Simulation summary

- (100)-oriented orthorhombic HfNiGe2 surface in Pmn21, 3.9 Å slab: DFT (PBEsol) theoretical band-gap energy 0.00 eV
- tetragonal MnS (manganese sulfide) in I-4m2: optB86b-vdW+U maximum spin magnetic moment on a single atom 4.459 μB [measured: MnS (α, Fm-3m): ordered moment = 5 μB (for Mn, low temperature, neutron diffraction)]
- trigonal Al2Cu in P-3m1, neutral H_i, +2% biaxial strain in the (0001) plane (cubic {111}), 27-atom supercell, Al-rich conditions: DFT (PBE) (remark: doubtful: it includes the strain energy of another functional's geometry) E_form 0.63 eV
- orthorhombic Pt2CoNi5 in Immm: DFT (PBEsol) average distance d_avg from Co to the 12 nearest atoms 2.554 Å